DFT results

crystal & space group & functional & remark & result \\
\hline
Sr2Sc3Ge4 & Pnma & DFT-r2SCAN & the magnetic order is undecided & net magnetization 0.0 Bohr magnetons per atom \\
SrPb$_2$Ir$_3$O$_{11}$ & Pn$\bar{3}$ & DFT-r2SCAN & the magnetic order is undecided & highest magnetic moment on any atom 0.30 μ_B; μ$_{0M}$ 0.01 T; absolute DOS spin polarization at E$_F$ 29 %; magnetic energy difference ΔE = E$_{other}$ − E$_{FM}$ (lowest-energy other order) -3 meV per magnetic atom \\
MgBeF$_4$ & P3$_1$21 & r²SCAN+rVV10 & - & rigidity modulus 5 GPa; Young's modulus 12 GPa \\
Ti9Si2C8 & P-3m1 & DFT-r2SCAN & - & calculated band-gap energy 0.0 eV \\
CsSc$_{12}$Te$_{15}$ & P$\bar{6}$2m & r²SCAN+rVV10 & - & rigidity modulus 14 GPa; Young's modulus 36 GPa \\
LaFe2Si2 & I4/mmm & DFT-r2SCAN & - & net magnetization 0.0 Bohr magnetons per atom \\
Na$_2$PdBr$_2$Cl$_2$ & Cmce & r²SCAN+rVV10 & - & calculated minimum direct energy gap 1.28 eV \\
Zr11VO24 & P1 & r²SCAN+U & - & incompressibility 204 GPa \\
(1 0 2)-oriented MgTi$_8$O$_6$ surface & P2/m & DFT-r2SCAN & - & E$_{vac}$ − E$_F$ 3.7 eV \\
InGa$_{15}$N$_{16}$ & I$\bar{4}$3m & DFT-HSE06 & - & calculated fundamental gap including spin–orbit effects 2.75 eV; ρ 6.19 g/cm3; decomposition energy (negative if stable) 26 meV per atom \\
(2 0 $\bar{1}$)-oriented W$_4$IrB$_4$ surface & C2/m & DFT-r2SCAN & - & surface energy σ 3.0 J m⁻² \\
CaPd2Si2 & I4/mmm & DFT-r2SCAN & - & incompressibility 115 GPa \\